Simulation summary

With r2SCAN+rVV10, we obtain for Na2ZrS3 (C2/m, #12) a density of 3.12 g/cm³, an energy above competing phases of -64 meV/atom and a cohesive energy of 4.64 eV/atom.

Calculations on In5Te6 (R-3m, #166) with r2SCAN+rVV10 yield a volume of 30.5 Å³ per atom.